r2SCAN predicts that Ca2Cu2In3 in C2/m, no. 12 (lattice parameters set to Ca2Mg3Cu2 values) has a density of states within about 0.2 eV of the Fermi energy of 0.453 states/eV per atom.
PBEsol predicts that SnGe in Amm2 (-1.5% uniaxial strain along [100], other dimensions held) has a density of states within about 0.2 eV of the Fermi energy of 0.380 states/eV per atom and an axial stress under uniaxial loading (tensile positive) of -2.078 GPa.
TM gives B3Ga2N3P2 in I-4m2, no. 119 (P = 9 GPa) (remark: doubtful) a density of states within about 0.2 eV of the Fermi energy of 0.220 states/eV per atom.
HSEsol predicts that AsHfSc in P4/nmm, no. 129 (lattice parameters set to ScHfSb values) has a density of states within about 0.2 eV of the Fermi energy of 0.588 states/eV per atom.
r2SCAN predicts that Ni2Pt7 in Fmmm has a density of states within about 0.2 eV of the Fermi energy of 1.032 states/eV per atom, a spin polarisation near the Fermi level of -38.24 % and a max. atomic spin moment ms of 1.091 μB.
r²SCAN-L gives ZrTa2SiC4 in R3m a density of states within about 0.2 eV of the Fermi energy of 0.202 states/eV per atom.
HSE06 gives UV2 in Fd-3m, no. 227 (ε_[001] = +4.5%, uniaxial) a density of states within about 0.2 eV of the Fermi energy of 1.380 states/eV per atom, a ΔE vs. the undeformed cell of 18.21 meV/atom and an axial stress under uniaxial loading (tensile positive) of 7.794 GPa.
OFR2 predicts that BaFe2O5Y in P4/mmm, no. 123 (remark: not the ground state) has a density of states within about 0.2 eV of the Fermi energy of 0.429 states/eV per atom, a spin polarisation near the Fermi level of -70.40 % and a max. atomic spin moment ms of 3.496 μB.
r²SCAN-L gives triniobium aluminide in P4/mmm, no. 123 ([110]–[001] shear strain: +4.5%) a density of states within about 0.2 eV of the Fermi energy of 0.654 states/eV per atom.
r2SCAN predicts that Y2CoNi4Si3 in P-4m2 (on the lattice of Y2CoNi4Ge3) has a density of states within about 0.2 eV of the Fermi energy of 0.643 states/eV per atom, a spin polarisation near the Fermi level of -11.14 % and a max. atomic spin moment ms of 1.975 μB.
SCAN+rVV10 predicts that Al3In2N3P2 in R3m, no. 160 has a density of states within about 0.2 eV of the Fermi energy of 0.072 states/eV per atom.
r²SCAN+D3(BJ) predicts that B3InP2Sb2 in Cmm2, no. 35 has a density of states within about 0.2 eV of the Fermi energy of 0.426 states/eV per atom.
r2SCAN predicts that Al5NiTaTi in P2, no. 3 has a density of states within about 0.2 eV of the Fermi energy of 0.616 states/eV per atom.
r2SCAN gives AlPt6Y2 in C2/m, no. 12 (under biaxial strain of +1.5% in the (001) plane, other dimensions fixed) a density of states within about 0.2 eV of the Fermi energy of 0.417 states/eV per atom and a direction-averaged in-plane stress σip (positive for tension) of 5.696 GPa.
r²SCAN+rVV10 predicts that CrAs2Se6 in R3 (on the lattice of CrP2Se6) has a density of states within about 0.2 eV of the Fermi energy of 0.619 states/eV per atom, a spin polarisation near the Fermi level of 54.18 % and a max. atomic spin moment ms of 2.962 μB.
PBEsol gives Pt2Cu2Ga in R-3m a density of states within about 0.2 eV of the Fermi energy of 0.563 states/eV per atom, an arithmetic mean of the Voigt and Reuss shear moduli of 57.61 GPa, a polycrystalline Young's modulus (Hill) of 157.1 GPa, an elastic stiffness coefficient c11 of 292.6 GPa, an elastic stiffness coefficient c12 of 164.3 GPa and an elastic stiffness coefficient c13 of 126.4 GPa.